Simulation summary

HSE06 predicts that BaThSiO5 in P2_1/c has a computed electronic band gap of 5.85 eV. HSE06 predicts that orthorhombic lanthanum gallate in Pnma has a computed electronic band gap of 5.48 eV. When LaGaO3 (Pnma) is measured, the band gap is 4.4 eV (orthorhombic perovskite). HSE06 predicts that cesium tetraiodoaluminate in Pnma has a computed electronic band gap of 4.19 eV. HSE06 gives CaMg2B30C6N24 in P-3 a computed electronic band gap of 1.28 eV.